First-principles data

Si₅C₃ [Amm2] was studied in TM, where its atomic volume equals 12 A^3/atom.

LuNaO₂ [P6₃/mmc] was studied in HSE06, where its computed minimum direct band gap equals 5.302 eV.

Within HSE06, Nb5Fe [P4/mmm] (+1.6% biaxial strain in the (001) plane, other dimensions held) is found to have a min. optical phonon freq. at Γ (imag. as negative) of -51.98 cm⁻¹.

Zr2TiAu [P4/mmm] (+1.6% biaxial strain in the (100) plane) was studied in EAM (force field) (remark: without LO-TO splitting), where its highest Γ-point phonon frequency equals 224 cm⁻¹.

Within r2SCAN, AuFeF₆ [R3̄] (+1.6% equibiaxial strain in (101̄0)) is found to have a largest local magnetic moment (spin contribution) of 3.986 Bohr magnetons, a strain energy Es of 1.348 meV per atom and an average in-plane normal stress (+ tensile, − compressive) of 0.994 GPa.

Within N12, Cd2Zn3S2Te3 [R3m] (at 1 GPa) is found to have an atomic volume of 26 A^3/atom.

ZrSc₂CdO [P4/mmm] was studied in PBEsol, where its intrinsic resistivity at 300 K equals 24 uOhm cm.

Within GW (G0W0@HSE06), GaScF₆ [Fm3̄m] (using the ScAlF₆ cell parameters) is found to have a computed energy gap of 12.0 eV.

Within PET-OMat-S (machine-learned potential), Co₂ZnTi₃ [P4/mmm] is found to have a Voigt–Reuss–Hill shear modulus of 38.98 GPa, an isotropic Young's modulus in the Voigt–Reuss–Hill (VRH) scheme of 106.8 GPa, an elastic stiffness c11 of 177.4 GPa, an elastic stiffness c12 of 122.6 GPa, an elastic stiffness c13 of 122.6 GPa and an elastic stiffness c33 of 154.0 GPa.

Within vdW-DF3-opt1, PtSr₂H₄ [I4/mmm] (+2% equibiaxial strain in (001), other strain components zero) (remark: without LO-TO splitting) is found to have a highest Γ-point phonon frequency of 1986 cm⁻¹.

Al₂Ti₃Zr₃Si [P6̄2m] was studied in HISS, where its D(E) averaged from about 0.2 eV below to about 0.2 eV above EF equals 0.519 states/eV per atom.

CaZnOS [P63mc] (+0.75% uniaxial strain along [11-20]) was studied in r²SCAN+D3(BJ), where its atomic volume equals 17 A^3/atom.

NaRbKSb [F-43m] was studied in r2SCAN, where its formation energy per atom equals -0.4 eV/atom.

Within CHGNet 0.3.0 (machine-learned potential), CoAgCuBr₄ [I4̄] (remark: without LO-TO splitting) is found to have a highest Γ-point phonon frequency of 155 cm⁻¹.

Within HSE06, Zn₃BeSeTe₃ [Amm2] is found to have a computed energy gap of 2.1 eV.

Within HSE06, La3Zn2Ga [Cmmm] is found to have a computed energy gap of 0.0 eV.